First-principles data

| crystal | case | theory | remark | result |
|---|---|---|---|---|
| product complex of the gas-phase reaction HfCp2Cl2 + Si(NH2)3 → HfCp2Cl + SiCl(NH2)3 | doublet; second reactant: a molecular model of a K centre, which is a threefold Si with an unpaired electron; surface modeled: silicon nitride | PBE0-D3(BJ)//ωB97X-D3(BJ) | not checked against measurements; strong spin-orbit coupling is left out | ΔH_298 with respect to the isolated reactants -100.8 kJ/mol |
| gas-phase reaction Zn(OMe)2 + H2S → Zn(OMe)(SH) + MeOH | - | PBE0-D3(BJ) | - | absolute wavenumber of the transition state's imaginary normal mode 436 1/cm; length of the S-H bond being cleaved at the first-order saddle point 1.488 Å; length of the Zn-O bond being cleaved at the first-order saddle point 1.862 Å; d(O-H) of the forming bond in the transition state 1.428 Å; d(Zn-S) of the forming bond in the transition state 2.492 Å |
| the reaction Ta(CH3O)N* → Ta(CH3O)* + N* on N-terminated ε-TaN(10-11) | - | optB88-vdW//rev-vdW-DF2 | this method puts whole depositions too far uphill | ΔE of reaction with adsorbates at infinite separation 0.85 eV |
| InGaZnO4 (amorphous, low density, 5.53 g/cm³) | O atom (bonded to 1 In, 1 Ga and 1 Zn; 3.31 Å from the defect) at an O vacancy (charge 0; the missing O was bonded to 1 In, 2 Ga and 1 Zn; nearest metals Zn at 1.5 Å, Ga at 1.7 Å, Ga at 2.3 Å, In at 2.4 Å and Ga at 3.7 Å) | HSE06 on r2SCAN geometries | such values missed their lab check; a learned potential made the glass | C_Q (e²qQ/h) of ¹⁷O 5.26 MHz |
| gas-phase ion-pair formation e⁻ + Zn(acac) → Zn⁺ + acac⁻ + e⁻ | acac: acetylacetonato | r2SCAN-D4//ωB97X-D3(BJ) | not checked against measurements | 0 K thermochemical threshold energy 8.58 eV |
| B-doped 3C-SiC (F-43m) with 6.25% of the Si sites substituted (3.0×10²¹ cm⁻³) | without spin-orbit coupling, periodic arrangement of neutral dopant atoms, undoped bulk r2SCAN cell dimensions | HSE06 on r2SCAN geometries | not checked against measurements | Ω_cell × rms hole–dopant matrix element M_kk′ for k and k′ 1.02 Å⁻¹ apart at 0.17 eV from the band edge 37 eV Å³ |
| hexagonal GaN | K_{i} center | r2SCAN | - | distance between K and its nearest neighbor N in the +1 charge state 2.24 Å |
| e + TaOCl2 → O + TaCl2+ + 2e (dissociative ionization, gas phase) | - | CCSD(T)//ωB97X-D3(BJ) | not checked against measurements | 0 K thermochemical threshold energy 15.96 eV |
| Si3Ge (P-4m2) doped with antimony to 7.5×10²⁰ cm⁻³ (2.08% of the silicon sites) | ordered alloy, periodic array of neutral dopants, site beside 2 Si and 2 Ge, at the undoped r2SCAN lattice, site symmetry mm2, no spin-orbit coupling | TASK on r2SCAN geometries | not checked against measurements; another form is close in energy, and other methods may prefer it | ΔE_VBM (doped minus undoped, host cores aligned) -0.046 eV; valence-band-edge spectral weight after doping 99 %; Sb contribution to the valence band maximum 2.7 %; change in CBM energy due to doping, with the host atom cores as reference -0.076 eV; spectral weight retained by the conduction band edge 99 %; Sb-projected weight of the conduction-band edge 3.3 % |
| organosilicate glass (SiCOH) with CH3/Si = 2/3 (Si27C18O45H54 model) | reaction Si-O + HCl → Si-Cl + H-O of one molecule with one Si-O bond, attack on Si bonded to 4 O, cleaving one typical 1.62 Å bond to O that bridges 2 Si at 139° | r2SCAN on r2SCAN+rVV10 geometries | barely checked against measurements; the glass is a bond-switching model; probably about 0.2 eV too low, to judge by coupled cluster on molecules | saddle-point energy (isolated molecule + pristine glass taken as zero) 1.52 eV; barrier to reaction from the molecule's energetically most favourable state beside the bond 1.71 eV |
| single potassium adatom on suspended monolayer WS2 (1H polytype) without defects | - | r2SCAN+rVV10 | this method missed its lab check | E_bind at the most favourable binding site, free-atom reference, positive when bound 1.48 eV; transition-state energy relative to the isolated atom, for passage through the sheet 10.18 eV; energy relative to bulk K at its deepest site -0.56 eV; transition-state energy for passing through the sheet, relative to bulk K 11.10 eV |
| amorphous Ga-Zn mixed oxide with a molar Ga-to-Zn ratio of 1:1 | Zn atom (bonded to 4 O; 2.88 Å from the defect) at an O vacancy (charge 0; the missing O was bonded to 2 Ga and 2 Zn; nearest metals Ga at 1.4 Å, Ga at 1.6 Å, Zn at 2.3 Å, Zn at 2.8 Å and Zn at 2.9 Å) | r2SCAN | not checked against measurements; a learned potential made the glass; with the core hole its sign may differ | initial-state contribution to the Zn 1s binding energy shift from the average over Zn atoms in the defect-free film 0.23 eV; Zn 1s BE shift (initial state only, same atom, defective minus pristine) 0.00 eV |